First-principles data

Crystal; System; Functional; Remark; Result
OH-terminated amorphous Al2O3 (7.2 OH nm⁻²); reaction Si2H6 → SiH2(SiH3)* + H*, lateral cell area 1.11 nm², under 10 Pa of gas; transition-state theory on r2SCAN+rVV10; "this method missed its lab check on sticking probabilities; a lower path may exist; includes a surface proton's move; one patch of a glass that a learned potential made; the saddle may be that of another motion; the slab has a lower form; with estimated vibrations"; "log10 of the first-order pre-exponential factor for reaction of the adsorbed species in s⁻¹ at 250 °C 11.6; decadic logarithm of the rate coefficient in s⁻¹ for reaction out of the adsorbed state at 250 °C -1.1"
OH-terminated amorphous InGaZnO4 (6.9 OH nm⁻²); "reaction [C4H9S]* + Ru(EtCp)2 → EtCp* + [C4H9S]Ru(EtCp) (Ru(EtCp)2 = bis(ethylcyclopentadienyl)ruthenium) at a full inhibitor layer of butanethiol (bound by BuSH + OH* → C4H9S* + H2O; 5.2 per nm²), less one molecule per cell,, lateral cell area 1.16 nm², under 10 Pa of gas"; transition-state theory on r2SCAN+rVV10; "not checked against measurements; a lower path may exist; from a constrained structure, not a true saddle; one patch of a glass that a learned potential made; the slab has a lower form; with estimated vibrations"; "log10 of the first-order pre-exponential factor for reaction of the adsorbed species in s⁻¹ at 250 °C 12.7; decadic logarithm of the rate coefficient in s⁻¹ for reaction out of the adsorbed state at 250 °C -30.6"
bare TiN(100) surface; "reaction IMe → C5H8N2* (in which its C bonds to the surface's N; IMe = 1,3-dimethylimidazol-2-ylidene), lateral cell area 1.16 nm², under 10 Pa of gas"; transition-state theory on r2SCAN+rVV10; this method missed its lab check on sticking probabilities; "log10 of the first-order pre-exponential factor for reaction of the adsorbed species in s⁻¹ at 250 °C 12.2; decadic logarithm of the rate coefficient in s⁻¹ for reaction out of the adsorbed state at 250 °C 4.3"
OH-terminated amorphous HfO2 (6.7 OH nm⁻²); "reaction O-H* + Hf(MeCp)2Me(OMe) → O-Hf(MeCp)2(OMe)* + CH4 (Hf(MeCp)2Me(OMe) = methoxo(methyl)bis(methylcyclopentadienyl)hafnium) at a full inhibitor layer of trimethoxy(propyl)silane (bound by Si(nPr)(OMe)3 + H* → SiC5H13O2* + CH4O; 2.5 per nm²), less one molecule per cell,, lateral cell area 1.19 nm², under 10 Pa of gas"; transition-state theory on r2SCAN+rVV10; "not checked against measurements; a spectator ligand has slipped on or left its metal; one patch of a glass that a learned potential made; with estimated vibrations"; "log10 of the first-order pre-exponential factor for reaction of the adsorbed species in s⁻¹ at 250 °C 10.1; decadic logarithm of the rate coefficient in s⁻¹ for reaction out of the adsorbed state at 250 °C -8.7"
clean (110) facet of W; "reaction Ru(tmm)(CO)3 → C7H5O3Ru* + H* (by C-H scission; Ru(tmm)(CO)3 = tricarbonyl(trimethylenemethane)ruthenium) at a full inhibitor layer of acetic acid (bound by AcOH → C2H3O2* + ½ H2; 7.4 per nm²), less one molecule per cell,, lateral cell area 1.48 nm², under 10 Pa of gas"; transition-state theory on r2SCAN+rVV10; "not checked against measurements; a lower path may exist; with estimated vibrations"; "log10 of the first-order pre-exponential factor for reaction of the adsorbed species in s⁻¹ at 250 °C 10.3; decadic logarithm of the rate coefficient in s⁻¹ for reaction out of the adsorbed state at 250 °C -15.8"
OH-terminated amorphous SiO2 (4.1 OH nm⁻²); "reaction O-[C3H9Si]* + InCp → O-In* + [C3H9Si]C5H5 (InCp = (cyclopentadienyl)indium) at a full inhibitor layer of (dimethylamino)trimethylsilane (bound by SiMe3(NMe2) + H* → SiC3H9* + C2H7N; 2.8 per nm²), lateral cell area 1.45 nm², under 10 Pa of gas"; transition-state theory on r2SCAN+rVV10; "not checked against measurements; one patch of a glass that a learned potential made; the slab has a lower form; with estimated vibrations"; "log10 of the first-order pre-exponential factor for reaction of the adsorbed species in s⁻¹ at 250 °C 13.1; decadic logarithm of the rate coefficient in s⁻¹ for reaction out of the adsorbed state at 250 °C -10.3"
AlN(0001) with 0.75 ML NH2 + 0.25 ML NH3 on the surface Al atoms; reaction N-H* + MoOCl4 → N-MoCl4(OH)*, lateral cell area 1.00 nm², under 10 Pa of gas; transition-state theory on r2SCAN+rVV10; "this method missed its lab check on sticking probabilities; an electron probably moves on adsorption; other bonds change too; the adsorbed molecule is an ion; the polar slab has an unscreened field; with estimated vibrations"; "log10 of the first-order pre-exponential factor for reaction of the adsorbed species in s⁻¹ at 250 °C 11.6; decadic logarithm of the rate coefficient in s⁻¹ for reaction out of the adsorbed state at 250 °C 1.0"
amorphous Si3N4 with 4.3 NH2 and 4.3 NH per nm²; "reaction [C5H7O2]* + RuCp2 → C5H5* + [C5H7O2]Ru(C5H5) (RuCp2 = bis(cyclopentadienyl)ruthenium) at a full inhibitor layer of acetylacetone (enol) (bound by Hacac + NH2* → C5H7O2* + NH3; 3.4 per nm²), less one molecule per cell,, 1.16 nm² cell, gas at 10 Pa"; transition-state theory on r2SCAN+rVV10; "not checked against measurements; from a constrained structure, not a true saddle; its edge-sharing tetrahedra may be unusually reactive; one patch of a glass that a learned potential made; the slab has a lower form; with estimated vibrations"; "log10 of the first-order pre-exponential factor for reaction of the adsorbed species in s⁻¹ at 250 °C 11.8; decadic logarithm of the rate coefficient in s⁻¹ for reaction out of the adsorbed state at 250 °C -43.2"
Cu2O(100) with 5.6 bridging OH per nm² (a model of copper's native oxide), carrying the product of O-H* + RuO4 → O-RuO3(OH)*; reaction RuO3(OH)* + H2 → RuHO2(OH)2*, 1.43 nm² cell, gas at 10 Pa; transition-state theory on r2SCAN+rVV10; "not checked against measurements; a spin crossing wasn't calculated; the precursor's own reaction is doubtful; with estimated vibrations"; "log10 of the first-order pre-exponential factor for reaction of the adsorbed species in s⁻¹ at 250 °C 10.8; decadic logarithm of the rate coefficient in s⁻¹ for reaction out of the adsorbed state at 250 °C -1.7"
clean (0001) facet of Ru; "reaction [C5H6O2]H* + HfCl4 → [C5H6O2]HfCl3* + HCl at a full inhibitor layer of acetylacetone (enol) (bound by Hacac → C5H7O2* + ½ H2; 2.5 per nm²), lateral cell area 1.57 nm², under 10 Pa of gas"; transition-state theory on r2SCAN+rVV10; "not checked against measurements; with estimated vibrations"; "log10 of the first-order pre-exponential factor for reaction of the adsorbed species in s⁻¹ at 250 °C 13.1; decadic logarithm of the rate coefficient in s⁻¹ for reaction out of the adsorbed state at 250 °C -0.8"
clean (111) facet of Cu; "reaction HfCp(NMe2)3 → Hf(C5H5)(NMe2)2* + NMe2* (HfCp(NMe2)3 = (cyclopentadienyl)tris(dimethylamido)hafnium) at a full inhibitor layer of hexanethiol (bound by HexSH → C6H13S* + ½ H2; 6.1 per nm²), lateral cell area 1.48 nm², under 10 Pa of gas"; transition-state theory on r2SCAN+rVV10; "not checked against measurements; a surface atom is drawn up, over an unknown barrier; from a constrained structure, not a true saddle; its electronic state is in doubt; with estimated vibrations"; "log10 of the first-order pre-exponential factor for reaction of the adsorbed species in s⁻¹ at 250 °C 9.8; decadic logarithm of the rate coefficient in s⁻¹ for reaction out of the adsorbed state at 250 °C -31.3"
Mo native oxide, modeled as a-MoO3 with 4.1 OH/nm²; "reaction Hf(NMe2)4 → Hf(NMe2)3* + NMe2* (Hf(NMe2)4 = tetrakis(dimethylamido)hafnium) at a full inhibitor layer of butanethiol (bound by BuSH + OH* → C4H9S* + H2O; 4.1 per nm²), lateral cell area 1.46 nm², under 10 Pa of gas"; transition-state theory on r2SCAN+rVV10; "not checked against measurements; a lower path may exist; a surface atom is drawn up, over an unknown barrier; from a constrained structure, not a true saddle; includes a rearrangement of the surface; one patch of a glass that a learned potential made; the constraint may raise the top; the top lies beyond the product, and no barrier on the way was located; with estimated vibrations"; log10 of the first-order pre-exponential factor for reaction of the adsorbed species in s⁻¹ at 250 °C 9.9
OH-terminated amorphous TiO2 (4.1 OH nm⁻²); "reaction [C5H5N]H* + Ru(EtCp)2 → [C5H5N]Ru(EtCp)* + EtCpH (Ru(EtCp)2 = bis(ethylcyclopentadienyl)ruthenium) at a full inhibitor layer of pyridine (bound by pyridine + H* → C5H6N*; 1.4 per nm²), less one molecule per cell,, lateral cell area 1.46 nm², under 10 Pa of gas"; transition-state theory on r2SCAN+rVV10; "not checked against measurements; one patch of a glass that a learned potential made; with estimated vibrations"; "log10 of the first-order pre-exponential factor for reaction of the adsorbed species in s⁻¹ at 250 °C 13.0; decadic logarithm of the rate coefficient in s⁻¹ for reaction out of the adsorbed state at 250 °C -6.3"
amorphous Ta2O5 with 4.7 OH per nm²; "reaction [C2H3O2]* + MoO2Cl2 → Cl* + [C2H3O2]MoO2Cl* at a full inhibitor layer of acetic acid (bound by AcOH + OH* → C2H3O2* + H2O; 3.9 per nm²), less one molecule per cell,, 1.27 nm² cell, gas at 10 Pa"; transition-state theory on r2SCAN+rVV10; "not checked against measurements; one patch of a glass that a learned potential made; the slab has a lower form; with estimated vibrations"; "log10 of the first-order pre-exponential factor for reaction of the adsorbed species in s⁻¹ at 400 °C 13.2; decadic logarithm of the rate coefficient in s⁻¹ for reaction out of the adsorbed state at 400 °C 7.3"
w-CoO(0001) with a bridging OH density of 5.7 × 10¹⁴ cm⁻² (Co native oxide model); "reaction Ru(tmm)(CO)3 → Ru(tmm)(CO)2* + CO (Ru(tmm)(CO)3 = tricarbonyl(trimethylenemethane)ruthenium) at a full inhibitor layer of acetylacetone (enol) (bound by Hacac + OH* → C5H7O2* + H2O; 2.8 per nm²), less one molecule per cell,, lateral cell area 1.40 nm², under 10 Pa of gas"; transition-state theory on r2SCAN+rVV10; "not checked against measurements; from a constrained structure, not a true saddle; with estimated vibrations"; "log10 of the first-order pre-exponential factor for reaction of the adsorbed species in s⁻¹ at 250 °C 13.0; decadic logarithm of the rate coefficient in s⁻¹ for reaction out of the adsorbed state at 250 °C -3.6"
clean (110) facet of Mo; "reaction Mo(NtBu)2(NMe2)2 → Mo(NtBu)(NMe2)2* + NtBu* (Mo(NtBu)2(NMe2)2 = bis(tert-butylimido)bis(dimethylamido)molybdenum) at a full inhibitor layer of trimethoxy(propyl)silane (bound by Si(nPr)(OMe)3 → SiC5H13O2* + CH2O* + ½ H2; 2.0 per nm²), less one molecule per cell,, lateral cell area 1.54 nm², under 10 Pa of gas"; transition-state theory on r2SCAN+rVV10; "not checked against measurements; a structure isn't fully relaxed; from a constrained structure, not a true saddle; the inhibitors move aside, over an unknown barrier; the top may be a constrained point on the way into the layer; with estimated vibrations"; "log10 of the first-order pre-exponential factor for reaction of the adsorbed species in s⁻¹ at 250 °C 9.9; decadic logarithm of the rate coefficient in s⁻¹ for reaction out of the adsorbed state at 250 °C -26.5"